Computed values

r2SCAN meta-GGA predicts that a dilute Te solute in 211 MAX phase Zr₂AlC has a heat of solution of Te on C's site of 2.58 eV, a heat of solution of Te on C's site at saturation of 4.39 eV and a change of volume by one atom of Te on C's site of 21.4 Å³.